DFT results

amorphous HfO2 with 6.7 OH per nm², reaction O-H* + HfCp(OMe)3 → O-Hf(OMe)3* + CpH (HfCp(OMe)3 = (cyclopentadienyl)trimethoxohafnium) at a full inhibitor layer of aniline (bound by aniline + OH* → C6H6N* + H2O; 4.2 per nm²), 1.19 nm² cell, gas at 10 Pa by transition-state theory on optB88-vdW//r2SCAN+rVV10 (remark: not checked against measurements; from a constrained structure, not a true saddle; one patch of a glass that a learned potential made; the final products' energy is unknown; with estimated vibrations) → log10 of the net rate per site in s⁻¹, ignoring competing reactions (150 °C) -38.7, log10 of the net rate per site in s⁻¹, ignoring competing reactions (250 °C) -32.7, log10 of the net rate per site in s⁻¹, ignoring competing reactions (350 °C) -28.6
bare TiN(100), H2 adsorbed on a full inhibitor layer of benzenethiol (bound by PhSH → C6H5S* + ½ H2; 2.8 per nm²), 1.78 nm² cell by r2SCAN+rVV10 → shortest distance from the molecule's H to the surface's Ti 2.14 Å, net Bader charge of the adsorbed molecule -0.02 e
clean ruthenium (0001) surface, RuO4 adsorbed on a full inhibitor layer of 1-octanethiol (bound by OctSH → C8H17S* + ½ H2; 5.7 per nm²), less one molecule per cell,, 1.57 nm² surface unit cell, gas-phase pressure of 10 Pa by transition-state theory on r2SCAN+rVV10 (remark: not checked against measurements; the reference layer relaxed to a lower form; with estimated vibrations) → log10 of the equilibrium fractional coverage by the intact molecule, ignoring reactions (250 °C) 0.0
bare W(110), reaction [C2H3O2]* + MoO2(acac)2 → acac* + [C2H3O2]MoO2(acac)* (MoO2(acac)2 = bis(acetylacetonato)dioxomolybdenum) at a full inhibitor layer of acetic acid (bound by AcOH → C2H3O2* + ½ H2; 7.4 per nm²), 1.48 nm² cell, gas at 10 Pa by transition-state theory on rev-vdW-DF2//r2SCAN+rVV10 (remark: not checked against measurements; a surface atom is drawn up, over an unknown barrier; from a constrained structure, not a true saddle; the final products' energy is unknown; with estimated vibrations) → log10 of the net rate per site in s⁻¹, ignoring competing reactions (150 °C) -82.2, log10 of the net rate per site in s⁻¹, ignoring competing reactions (250 °C) -67.6, log10 of the net rate per site in s⁻¹, ignoring competing reactions (350 °C) -57.7
alpha-cristobalite SiO2(101) with 4.9 surface hydroxyls per nm² present as single silanols, tricarbonyl(trimethylenemethane)ruthenium adsorbed on a full inhibitor layer of (dimethylamino)trimethylsilane (bound by SiMe3(NMe2) + H* → SiC3H9* + C2H7N; 2.5 per nm²), less one molecule per cell,, 1.63 nm² periodic slab model by transition-state theory on optB88-vdW//r2SCAN+rVV10 (remark: not checked against measurements; with estimated vibrations) → Arrhenius activation energy of molecular desorption (250 °C) 0.83 eV, log10 of the rate constant of molecular desorption in s⁻¹ (150 °C) 7.6, log10 of the rate constant of molecular desorption in s⁻¹ (250 °C) 9.5, log10 of the rate constant of molecular desorption in s⁻¹ (350 °C) 10.8
clean copper (111) surface, reaction Ru(PhEt)(Et-chd) → Ru(Et-chd)* + PhEt* (Ru(PhEt)(Et-chd) = (1-ethyl-1,4-cyclohexadiene)(ethylbenzene)ruthenium) at a full inhibitor layer of acetylacetone (enol) (bound by Hacac → C5H7O2* + ½ H2; 2.7 per nm²), less one molecule per cell,, 1.48 nm² surface unit cell, gas-phase pressure of 10 Pa by transition-state theory on optB88-vdW//r2SCAN+rVV10 (remark: not checked against measurements; from a constrained structure, not a true saddle; the inhibitors move aside, over an unknown barrier; with estimated vibrations) → Arrhenius activation energy of the reaction from the adsorbed state (250 °C) 0.32 eV, log10 of the rate constant of the reaction from the adsorbed state in s⁻¹ (250 °C) 11.0, log10 of the reverse rate constant in s⁻¹ (250 °C) 9.7, log10 of the forward rate per site in s⁻¹, ignoring the reverse reaction (250 °C) 4.1